Calculated properties

bare Ru(0001) surface, ordered monolayer of the phosphonic acid C6H7O3P (R-PO(OH)2 → RPO3* + H2, R = phenyl), coverage 3.17 molecules nm⁻², 1 per surface cell
functional: rev-vdW-DF2
remark: this kind of calculation missed its lab check; such tilts were far too large
tail tilt angle θ from the surface normal: 2 degrees

bare Cu(100), ordered monolayer of the amine C8H19N (R-NH2 → RNH2*, R = octyl), 3.94 molecules per nm², 1 per cell
functional: rev-vdW-DF2
remark: this kind of calculation missed its lab check; such tilts were far too large
tail tilt angle θ from the surface normal: 49 degrees

bare Mo(110) surface, ordered monolayer of the carboxylic acid C5H10O2 (R-COOH → RCOO* + ½ H2, R = butyl), coverage 3.58 molecules nm⁻², 1 per surface cell
functional: rev-vdW-DF2
remark: this kind of calculation missed its lab check; such tilts were far too large; a carboxylate has bent over, and binds through its carbon too
tail tilt angle θ from the surface normal: 58 degrees

unmodified HfO2(-111) in the monoclinic phase, ordered monolayer of the thiol C12H10S (R-SH → RS* + H*, R = biphenyl-4-yl, H* on a surface anion), coverage 2.29 molecules nm⁻², 1 per surface cell
functional: rev-vdW-DF2
remark: this kind of calculation missed its lab check; such tilts were far too large
tail tilt angle θ from the surface normal: 57 degrees